Relaxed structures from a DFT study of Sc on Mg's site in MgZn7Se8 (F-43m)

They can include metastable forms and reference structures, such as a clean host or a free molecule. Learned potentials proposed many of the starting structures, and made any amorphous part.

A periodic cell (Mg3ScSe32Zn28, charge +1), relaxed in r2SCAN with forces of up to 0.24 eV/Å left:
64
Lattice="0 11.4043 0 -11.4043 0 0 0 0 11.4043" pbc="T T T"
Zn -2.894 2.888 0.037
Zn 0 5.695 0
Zn -8.516 8.511 0.035
Se -4.289 1.43 1.426
Se -1.43 4.287 1.429
Se -9.973 7.114 1.427
Se -7.116 9.974 1.427
Se -9.909 1.495 1.493
Se -7.151 4.25 1.457
Se -4.236 7.166 1.458
Se -1.475 9.929 1.475
Zn -2.886 0.036 2.883
Zn -5.708 2.862 2.862
Zn -0.039 2.884 2.891
Zn -8.543 5.69 2.86
Zn -2.865 5.706 2.863
Zn -11.366 8.521 2.882
Zn -5.698 8.537 2.86
Zn -8.517 11.368 2.889
Se -7.159 1.463 4.242
Se -9.941 4.242 4.244
Se -1.459 7.165 4.234
Se -4.239 9.941 4.236
Se -1.429 1.429 4.288
Se -4.276 4.279 4.276
Se -7.123 7.121 4.273
Se -9.969 9.974 4.287
Mg -5.695 0.002 5.695
Zn -8.545 2.856 5.701
Zn -2.863 2.862 5.708
Mg -11.401 5.709 5.695
Zn -5.701 5.699 5.699
Zn -8.536 8.537 5.704
Zn -2.862 8.538 5.694
Zn 0 11.4 5.704
Se -9.973 1.427 7.117
Se -7.121 4.277 7.118
Se -4.274 7.121 7.119
Se -1.428 9.972 7.115
Se -4.242 1.464 7.159
Se -1.456 4.247 7.151
Se -9.935 7.159 7.159
Se -7.15 9.941 7.152
Zn -8.51 0.027 8.51
Zn -11.371 2.889 8.512
Zn -5.705 2.855 8.541
Zn -8.541 5.693 8.54
Zn -2.86 5.689 8.538
Zn -5.702 8.535 8.537
Zn -0.034 8.51 8.516
Zn -2.889 11.366 8.516
Se -1.495 1.497 9.908
Se -4.246 4.241 9.936
Se -7.16 7.158 9.935
Se -9.907 9.91 9.907
Se -7.119 1.428 9.974
Se -9.972 4.284 9.973
Se -1.427 7.113 9.97
Se -4.286 9.973 9.97
Sc -11.388 0.015 11.389
Zn -8.512 2.89 11.374
Mg -5.695 5.709 11.4
Zn -2.88 8.52 11.366
Zn -5.704 11.4 11.401

A periodic cell (Mg3ScSe32Zn28, charge -1), relaxed in r2SCAN with forces of up to 0.20 eV/Å left:
64
Lattice="0 11.4043 0 -11.4043 0 0 0 0 11.4043" pbc="T T T"
Zn -2.938 2.938 0.034
Zn -11.394 5.634 0.019
Zn -8.466 8.471 0.043
Mg -5.666 5.748 0.055
Se -10.01 1.402 1.398
Se -4.308 1.421 1.41
Se -7.184 4.226 1.431
Se -1.458 4.281 1.448
Se -9.986 7.108 1.421
Se -4.163 7.248 1.379
Se -7.124 9.966 1.441
Se -1.463 9.932 1.658
Zn -0.039 2.821 2.824
Zn -5.737 2.851 2.847
Zn -2.949 5.743 2.807
Zn -5.671 8.47 2.805
Zn -8.589 11.374 2.823
Zn -2.945 0.034 2.927
Zn -8.56 5.667 2.851
Zn -11.368 8.471 2.946
Se -7.195 1.444 4.215
Se -9.977 4.219 4.218
Se -1.487 7.102 4.244
Se -4.315 9.929 4.242
Se -1.458 1.445 4.271
Se -4.303 4.265 4.257
Se -7.152 7.113 4.254
Se -9.969 9.968 4.287
Zn -2.898 8.518 5.644
Zn -0.018 0.009 5.66
Mg -5.673 0.063 5.733
Zn -2.948 2.806 5.736
Zn -8.562 2.854 5.671
Mg -11.362 5.742 5.732
Zn -5.737 5.682 5.67
Zn -8.598 8.479 5.734
Se -1.454 9.958 6.972
Se -9.992 1.426 7.1
Se -1.478 4.249 7.096
Se -7.149 4.265 7.099
Se -4.303 7.108 7.103
Se -7.165 9.935 7.094
Se -4.192 1.404 7.227
Se -10.015 7.229 7.234
Zn -8.485 0.035 8.468
Zn -5.68 2.807 8.466
Zn -11.379 2.935 8.477
Zn -2.893 5.643 8.516
Zn -8.596 5.732 8.473
Zn -5.765 8.522 8.514
Zn -0.391 8.941 8.958
Zn -2.269 10.856 9.123
Se -1.482 1.654 9.934
Se -4.315 4.25 9.929
Se -7.162 7.1 9.926
Se -9.752 9.916 9.933
Se -4.431 9.972 9.938
Se -7.138 1.444 9.953
Se -9.962 4.279 9.953
Se -1.425 6.959 9.964
Zn -2.361 9.017 10.945
Sc -0.187 11.22 11.214
Zn -8.583 2.825 11.375
Zn -5.75 11.4 11.386

A periodic cell (Mg7ScSe64Zn56, charge +1), relaxed in r2SCAN with forces of up to 0.10 eV/Å left:
128
Lattice="-11.4043 0 11.4043 0 11.4043 11.4043 -11.4043 11.4043 0" pbc="T T T"
Zn -2.887 2.889 0.036
Mg -5.702 5.7 0.004
Zn -8.516 8.518 0.035
Zn -2.887 0.039 2.887
Zn -5.716 2.864 2.863
Zn -0.036 2.889 2.887
Zn -8.544 5.693 2.861
Zn -2.863 5.718 2.863
Zn -11.37 8.52 2.887
Zn -5.692 8.545 2.861
Zn -8.519 11.373 2.886
Se -4.278 4.276 4.278
Se -7.128 7.127 4.278
Se -9.978 9.98 4.286
Se -12.83 12.831 4.287
Mg -5.7 0.003 5.701
Zn -8.545 2.861 5.693
Zn -2.863 2.864 5.716
Mg -11.399 5.702 5.702
Zn -5.704 5.703 5.705
Mg -0.004 5.7 5.703
Zn -8.544 8.546 5.714
Zn -2.861 8.545 5.692
Zn -14.251 8.559 5.71
Zn -11.405 11.407 5.723
Mg -5.702 11.4 5.703
Zn -8.556 14.253 5.711
Se -7.13 4.275 7.131
Se -4.277 7.127 7.129
Se -12.831 9.978 7.134
Se -9.978 12.831 7.134
Se -9.948 7.162 7.161
Se -7.163 9.948 7.163
Se -15.648 12.861 7.162
Se -12.862 15.647 7.164
Zn -8.516 0.038 8.516
Zn -11.369 2.889 8.519
Zn -5.693 2.861 8.546
Zn -8.545 5.715 8.546
Zn -2.861 5.693 8.544
Zn -5.714 8.546 8.545
Zn -0.035 8.518 8.516
Zn -2.886 11.373 8.519
Zn -14.252 5.714 8.555
Zn -17.097 8.559 8.557
Zn -11.401 8.558 8.557
Zn -14.253 11.411 8.557
Zn -8.557 11.402 8.557
Zn -11.41 14.254 8.558
Zn -5.712 14.254 8.556
Zn -8.557 17.1 8.557
Se -7.16 7.161 9.949
Se -9.945 9.946 9.946
Se -12.861 12.861 9.948
Se -15.646 15.646 9.948
Se -9.98 4.286 9.98
Se -12.831 7.133 9.979
Se -15.676 9.978 9.979
Se -4.285 9.98 9.979
Se -18.523 12.829 9.981
Se -7.133 12.831 9.978
Se -9.978 15.675 9.979
Se -12.829 18.523 9.979
Zn -8.518 2.889 11.369
Zn -11.407 5.724 11.407
Mg -5.7 5.702 11.4
Zn -2.887 8.52 11.369
Zn -14.253 8.559 11.409
Zn -8.557 8.558 11.401
Zn -17.088 11.405 11.406
Mg -11.404 11.402 11.405
Zn -5.723 11.407 11.405
Zn -14.252 14.253 11.401
Zn -8.558 14.254 11.409
Zn -11.404 17.088 11.405
Sc -11.4 22.799 11.404
Se -12.832 4.286 12.833
Se -9.979 7.133 12.831
Se -18.524 9.978 12.832
Se -7.133 9.978 12.831
Se -15.676 12.83 12.831
Se -4.286 12.831 12.831
Se -12.83 15.675 12.831
Se -9.978 18.524 12.83
Se -15.649 7.162 12.86
Se -12.863 9.946 12.864
Se -21.33 12.887 12.882
Se -9.947 12.862 12.862
Se -18.567 15.646 12.868
Se -7.164 15.647 12.862
Se -15.646 18.567 12.867
Se -12.89 21.326 12.89
Zn -8.556 5.714 14.251
Zn -11.409 8.559 14.253
Zn -5.711 8.559 14.251
Zn -14.252 11.402 14.252
Zn -8.557 11.411 14.253
Zn -17.098 14.255 14.252
Zn -11.4 14.253 14.252
Zn -14.251 17.101 14.251
Se -12.86 7.162 15.65
Se -15.646 9.948 15.647
Se -18.566 12.868 15.647
Se -7.161 12.86 15.649
Se -21.343 15.646 15.645
Se -9.947 15.646 15.646
Se -12.866 18.567 15.647
Se -15.644 21.345 15.645
Se -9.979 9.978 15.676
Se -12.831 12.83 15.676
Se -15.679 15.681 15.679
Se -18.532 18.533 15.68
Zn -8.557 8.559 17.097
Zn -11.406 11.405 17.087
Zn -14.252 14.255 17.097
Zn -17.106 17.109 17.106
Se -12.831 9.978 18.525
Se -9.98 12.829 18.524
Se -18.533 15.68 18.533
Se -15.68 18.534 18.532
Se -15.645 12.869 18.566
Se -12.868 15.646 18.567
Se -21.345 18.566 18.565
Se -18.566 21.345 18.566
Se -12.882 12.886 21.331
Se -15.645 15.646 21.343
Se -18.565 18.566 21.345
Se -21.32 21.324 21.321

A periodic cell (Mg3ScSe32Zn28, charge +1), relaxed in HSE06:
64
Lattice="0 11.4043 0 -11.4043 0 0 0 0 11.4043" pbc="T T T"
Zn -2.888 2.882 0.034
Zn 0 5.698 -0.001
Zn -8.52 8.514 0.033
Se -4.283 1.425 1.424
Se -1.425 4.282 1.424
Se -9.977 7.119 1.424
Se -7.12 9.976 1.423
Se -9.923 1.48 1.482
Se -7.152 4.25 1.453
Se -4.239 7.163 1.456
Se -1.46 9.942 1.46
Zn -2.879 0.029 2.877
Zn -5.704 2.856 2.855
Zn -0.036 2.881 2.886
Zn -8.547 5.696 2.854
Zn -2.857 5.702 2.856
Zn -11.371 8.525 2.876
Zn -5.701 8.544 2.855
Zn -8.52 11.367 2.885
Se -7.157 1.46 4.242
Se -9.943 4.244 4.243
Se -1.457 7.163 4.238
Se -4.24 9.943 4.238
Se -1.426 1.424 4.282
Se -4.274 4.276 4.273
Se -7.125 7.126 4.273
Se -9.976 9.976 4.281
Mg -5.694 0.001 5.694
Zn -8.549 2.853 5.702
Zn -2.855 2.856 5.704
Mg -11.4 5.708 5.694
Zn -5.702 5.699 5.7
Zn -8.543 8.545 5.702
Zn -2.857 8.544 5.699
Zn 0 11.4 5.703
Se -9.976 1.424 7.12
Se -7.125 4.275 7.123
Se -4.274 7.126 7.123
Se -1.424 9.976 7.119
Se -4.243 1.46 7.157
Se -1.453 4.249 7.151
Se -9.94 7.158 7.156
Se -7.151 9.947 7.151
Zn -8.518 0.024 8.517
Zn -11.374 2.882 8.518
Zn -5.704 2.852 8.547
Zn -8.547 5.696 8.546
Zn -2.855 5.696 8.544
Zn -5.701 8.544 8.544
Zn -0.033 8.514 8.519
Zn -2.886 11.367 8.519
Se -1.483 1.48 9.922
Se -4.245 4.244 9.94
Se -7.157 7.158 9.94
Se -9.923 9.919 9.921
Se -7.121 1.424 9.975
Se -9.976 4.28 9.975
Se -1.425 7.119 9.975
Se -4.281 9.976 9.975
Sc -11.386 0.016 11.387
Zn -8.518 2.883 11.375
Mg -5.694 5.708 11.399
Zn -2.876 8.524 11.371
Zn -5.703 11.4 11.402

A periodic cell (Mg3ScSe32Zn28, net moment 1 μB), relaxed in HSE06:
64
Lattice="0 11.4043 0 -11.4043 0 0 0 0 11.4043" pbc="T T T"
Sc -11.402 0.011 0.001
Se -4.272 1.423 1.42
Se -1.424 4.275 1.421
Se -9.973 7.124 1.42
Se -7.129 9.978 1.419
Se -9.898 1.517 1.493
Se -7.139 4.265 1.455
Se -4.252 7.148 1.459
Se -1.489 9.889 1.488
Zn -5.699 2.848 2.844
Zn -8.551 5.702 2.848
Zn -2.849 5.696 2.848
Zn -5.705 8.552 2.846
Zn -11.402 2.87 2.872
Zn -11.399 8.529 2.865
Zn -8.542 11.399 2.859
Zn -2.858 11.403 2.856
Se -7.152 1.457 4.246
Se -4.246 9.945 4.244
Se -1.423 1.423 4.271
Se -9.94 4.259 4.254
Se -4.271 4.272 4.27
Se -7.123 7.129 4.272
Se -1.459 7.149 4.251
Se -9.975 9.978 4.272
Mg -5.694 0.001 5.695
Zn -8.557 2.844 5.704
Zn -2.844 2.848 5.699
Mg -11.397 5.709 5.695
Zn -5.701 5.696 5.698
Zn -8.549 8.552 5.698
Zn -2.849 8.552 5.702
Zn 0 11.398 5.701
Se -9.975 1.42 7.127
Se -7.126 4.271 7.124
Se -1.455 4.264 7.139
Se -9.937 7.146 7.143
Se -4.274 7.128 7.12
Se -7.147 9.95 7.147
Se -1.421 9.978 7.127
Se -4.246 1.458 7.152
Zn -11.402 2.872 8.526
Zn -8.552 5.693 8.55
Zn -2.85 5.702 8.548
Zn -11.402 8.528 8.533
Zn -5.698 8.551 8.547
Zn -8.546 11.394 8.545
Zn -2.86 11.399 8.543
Zn -5.707 2.845 8.553
Se -1.492 1.515 9.899
Se -4.256 4.259 9.936
Se -7.142 7.144 9.934
Se -9.915 9.889 9.913
Se -7.128 1.42 9.973
Se -9.975 4.276 9.975
Se -1.423 7.123 9.972
Se -4.274 9.977 9.975
Zn -8.525 2.874 11.402
Zn -2.874 2.869 11.398
Mg -5.694 5.709 11.395
Zn -0.001 5.699 11.403
Zn -8.533 8.527 11.397
Zn -2.867 8.529 11.399
Zn -5.703 11.398 11.402

A periodic cell (Mg3ScSe32Zn28, charge -1), relaxed in HSE06:
64
Lattice="0 11.4043 0 -11.4043 0 0 0 0 11.4043" pbc="T T T"
Zn -2.934 2.93 0.035
Zn -11.398 5.638 0.014
Zn -8.47 8.473 0.045
Mg -5.654 5.756 0.056
Se -4.143 7.27 1.35
Se -10.038 1.378 1.371
Se -4.308 1.423 1.419
Se -7.179 4.233 1.42
Se -1.455 4.281 1.449
Se -9.983 7.101 1.425
Se -7.127 9.961 1.447
Se -1.449 9.949 1.646
Zn -0.039 2.814 2.822
Zn -5.744 2.854 2.85
Zn -2.948 5.755 2.794
Zn -5.659 8.467 2.795
Zn -8.596 11.376 2.815
Zn -2.934 0.036 2.929
Zn -8.554 5.664 2.855
Zn -11.368 8.476 2.94
Se -7.194 1.431 4.215
Se -9.986 4.223 4.22
Se -4.297 4.271 4.247
Se -1.48 7.099 4.246
Se -4.316 9.935 4.245
Se -1.459 1.45 4.283
Se -7.148 7.12 4.255
Se -9.96 9.961 4.282
Zn -2.901 8.516 5.648
Zn -0.008 0.005 5.654
Mg -5.667 0.07 5.738
Zn -2.959 2.807 5.744
Zn -8.562 2.851 5.668
Mg -11.358 5.744 5.739
Zn -5.74 5.673 5.669
Zn -8.604 8.476 5.744
Se -1.447 9.961 6.97
Se -9.99 1.423 7.103
Se -1.476 4.248 7.093
Se -7.159 4.268 7.107
Se -4.308 7.102 7.1
Se -7.16 9.94 7.092
Se -4.175 1.38 7.239
Se -10.04 7.245 7.244
Zn -8.481 0.036 8.478
Zn -5.673 2.803 8.456
Zn -11.379 2.93 8.482
Zn -2.897 5.642 8.514
Zn -8.609 5.743 8.474
Zn -5.76 8.522 8.515
Zn -0.382 8.931 8.946
Zn -2.283 10.857 9.113
Se -1.473 1.64 9.94
Se -4.318 4.248 9.931
Se -7.158 7.098 9.931
Se -9.765 9.929 9.943
Se -4.436 9.978 9.947
Se -7.131 1.452 9.953
Se -9.957 4.278 9.957
Se -1.431 6.963 9.961
Zn -2.378 9.006 10.961
Sc -0.196 11.209 11.203
Zn -5.758 0.002 11.399
Zn -8.585 2.819 11.38

A periodic cell (Mg3ScSe32Zn28, charge +1), relaxed in DD-RSH-CAM:
64
Lattice="0 11.4043 0 -11.4043 0 0 0 0 11.4043" pbc="T T T"
Zn -2.889 2.883 0.032
Zn 0 5.698 -0.001
Zn -8.519 8.514 0.031
Se -4.281 1.423 1.423
Se -7.143 4.258 1.446
Se -1.425 4.279 1.423
Se -9.978 7.121 1.423
Se -7.122 9.977 1.422
Se -9.93 1.473 1.476
Se -4.247 7.154 1.451
Se -1.454 9.948 1.453
Zn -2.879 0.026 2.877
Zn -5.703 2.855 2.853
Zn -0.034 2.882 2.887
Zn -8.547 5.698 2.852
Zn -2.855 5.701 2.855
Zn -11.374 8.524 2.876
Zn -5.702 8.546 2.854
Zn -8.519 11.369 2.886
Se -1.452 7.155 4.246
Se -4.248 9.948 4.247
Se -1.425 1.422 4.28
Se -7.149 1.454 4.25
Se -9.949 4.252 4.25
Se -4.273 4.275 4.273
Se -7.126 7.126 4.273
Se -9.978 9.977 4.28
Mg -5.694 0.002 5.693
Zn -8.55 2.852 5.702
Zn -2.853 2.855 5.702
Mg -11.399 5.709 5.693
Zn -5.702 5.699 5.7
Zn -8.545 8.547 5.701
Zn -2.855 8.546 5.7
Zn 0 11.4 5.702
Se -9.977 1.423 7.122
Se -4.251 1.453 7.149
Se -7.127 4.274 7.125
Se -1.446 4.258 7.143
Se -9.946 7.15 7.148
Se -4.274 7.126 7.124
Se -7.142 9.953 7.142
Se -1.424 9.976 7.121
Zn -8.517 0.023 8.516
Zn -11.376 2.883 8.517
Zn -5.704 2.851 8.549
Zn -8.548 5.697 8.548
Zn -2.853 5.698 8.545
Zn -5.701 8.546 8.545
Zn -0.032 8.513 8.518
Zn -2.886 11.369 8.518
Se -1.476 1.473 9.929
Se -4.252 4.252 9.947
Se -7.149 7.15 9.946
Se -9.93 9.925 9.929
Se -7.123 1.423 9.976
Se -9.977 4.278 9.977
Se -1.424 7.12 9.977
Se -4.28 9.976 9.977
Sc -11.387 0.015 11.387
Zn -8.517 2.884 11.376
Mg -5.694 5.709 11.398
Zn -2.876 8.524 11.374
Zn -5.703 11.4 11.403

A periodic cell (Mg3ScSe32Zn28, charge -1), relaxed in DD-RSH-CAM with forces of up to 0.12 eV/Å left:
64
Lattice="0 11.4043 0 -11.4043 0 0 0 0 11.4043" pbc="T T T"
Zn -2.936 2.933 0.034
Zn -11.398 5.637 0.014
Zn -8.466 8.471 0.044
Mg -5.647 5.761 0.052
Se -4.133 7.28 1.323
Se -10.042 1.373 1.366
Se -4.306 1.423 1.421
Se -7.167 4.245 1.414
Se -9.984 7.103 1.425
Se -1.455 4.281 1.452
Se -7.126 9.961 1.45
Se -1.443 9.956 1.648
Zn -0.039 2.818 2.826
Zn -5.744 2.854 2.849
Zn -2.946 5.761 2.787
Zn -5.653 8.469 2.788
Zn -8.591 11.377 2.819
Zn -2.934 0.035 2.933
Zn -8.554 5.665 2.854
Zn -11.37 8.476 2.942
Se -7.184 1.424 4.226
Se -9.992 4.233 4.231
Se -4.294 4.27 4.246
Se -1.459 1.453 4.285
Se -7.148 7.123 4.254
Se -1.475 7.089 4.252
Se -4.326 9.941 4.251
Se -9.957 9.961 4.282
Zn -2.905 8.513 5.644
Zn -0.005 0.007 5.651
Mg -5.661 0.068 5.743
Zn -8.563 2.849 5.669
Mg -11.361 5.747 5.743
Zn -5.741 5.672 5.669
Zn -8.609 8.477 5.75
Zn -2.958 2.802 5.751
Se -1.448 9.959 6.957
Se -9.991 1.421 7.107
Se -7.16 4.266 7.111
Se -1.472 4.253 7.082
Se -4.309 7.099 7.1
Se -7.153 9.945 7.082
Se -4.162 1.351 7.25
Se -10.065 7.253 7.253
Zn -8.475 0.035 8.478
Zn -5.665 2.797 8.457
Zn -11.381 2.933 8.481
Zn -2.9 5.638 8.511
Zn -8.614 5.748 8.477
Zn -5.763 8.519 8.511
Zn -0.37 8.914 8.927
Zn -2.316 10.877 9.081
Se -1.467 1.643 9.947
Se -4.328 4.253 9.936
Se -7.151 7.088 9.937
Se -9.762 9.935 9.949
Se -4.448 9.975 9.949
Se -7.129 1.455 9.954
Se -9.955 4.279 9.958
Se -1.434 6.952 9.959
Zn -2.403 8.985 10.975
Sc -0.195 11.208 11.203
Zn -5.76 0.005 11.403
Zn -8.581 2.824 11.381

A periodic cell (Mg3ScSe32Zn28, net moment 1 μB), relaxed in DD-RSH-CAM:
64
Lattice="0 11.4043 0 -11.4043 0 0 0 0 11.4043" pbc="T T T"
Sc -11.4 0.012 -0.001
Se -4.273 1.423 1.421
Se -7.13 4.274 1.45
Se -1.425 4.273 1.422
Se -9.974 7.124 1.421
Se -7.129 9.977 1.421
Se -9.893 1.525 1.499
Se -4.26 7.14 1.454
Se -1.493 9.883 1.492
Zn -5.7 2.848 2.844
Zn -8.551 5.702 2.847
Zn -2.849 5.697 2.848
Zn -5.704 8.551 2.847
Zn 0.001 2.873 2.877
Zn -11.399 8.526 2.869
Zn -8.539 11.4 2.863
Zn -2.861 11.402 2.858
Se -1.424 1.422 4.272
Se -7.145 1.452 4.254
Se -9.944 4.266 4.262
Se -4.271 4.272 4.27
Se -7.124 7.128 4.272
Se -1.455 7.141 4.259
Se -4.254 9.949 4.252
Se -9.974 9.977 4.272
Mg -5.694 0.002 5.694
Zn -8.556 2.845 5.704
Zn -2.844 2.849 5.699
Mg -11.396 5.71 5.694
Zn -5.701 5.696 5.698
Zn -8.548 8.552 5.698
Zn -2.849 8.551 5.701
Zn 0 11.397 5.701
Se -9.975 1.419 7.127
Se -4.253 1.453 7.145
Se -7.127 4.27 7.125
Se -1.449 4.272 7.13
Se -9.942 7.139 7.136
Se -4.274 7.127 7.121
Se -7.139 9.955 7.138
Se -1.423 9.977 7.127
Zn -11.402 2.876 8.521
Zn -8.552 5.694 8.55
Zn -2.85 5.701 8.547
Zn 0.001 8.524 8.528
Zn -5.698 8.551 8.546
Zn -8.542 11.394 8.541
Zn -2.863 11.4 8.539
Zn -5.707 2.845 8.553
Se -1.499 1.523 9.895
Se -4.264 4.266 9.941
Se -7.136 7.137 9.939
Se -9.909 9.88 9.907
Se -7.128 1.42 9.973
Se -9.975 4.276 9.975
Se -1.424 7.123 9.973
Se -4.274 9.977 9.974
Zn -8.52 2.878 11.401
Zn -2.879 2.873 11.399
Mg -5.693 5.71 11.394
Zn -0.001 5.699 11.403
Zn -8.528 8.523 11.399
Zn -2.871 8.526 11.399
Zn -5.703 11.398 11.402
